Computed values

HSE06-D3(BJ)//r2SCAN+rVV10 run on α-cristobalite SiO2(101) with 4.9 single silanols per nm², reaction In-O-H* + TiCl4 → In-O-TiCl3* + HCl (next cycle's ligand exchange; following O-H* + InMe3 → O-InMe2* + CH4 and then O-InMe2* + H2O → O-InMe(OH)* + CH4 and then O-InMe(OH)* + H2O → O-In(OH)2* + CH4; the grafted In is bonded to one O and one OH of the surface), 1.63 nm² cell (remark: r2SCAN+rVV10 missed its lab check on barriers; a lower path may exist; other bonds change too; the starting surface has a lower form) finished: activation barrier (from the adsorbed state) = 1.09 eV, transition-state energy (relative to the separated reactants) = -0.51 eV, reverse barrier (from the adsorbed products) = 0.40 eV